We ran PET-OMat-S (machine-learned potential) on TiRh2Al3 in #123 and found that its bulk modulus K is 147 GPa.